| Formula | Space group | Case | Functional | Fe Bader charge [e] | Fe magnetic moment [μ_B] | Relaxation volume ΔV_rel [Å^3] | Minimum Fe-Ta distance [Å] | Minimum Fe-C distance [Å] |
|---|---|---|---|---|---|---|---|---|
| trigonal Ta2C (tantalum carbide) | #164 | interstitial iron atom | r²SCAN | -1.34 | 1.78 | 15.0 | 2.33 | 2.48 |